The (10-10) surface of CaLa2Ag6 in P6/mmm (7.1 Å film) was studied in r²SCAN+SOC, where its computed VBM–CBM gap equals 0.00 eV.
A (10-10)-oriented film of NaSrBi (about 7 Å thick (on the ordered crystal's own axes)) was studied in HISS+SOC, where its computed VBM–CBM gap equals 0.32 eV.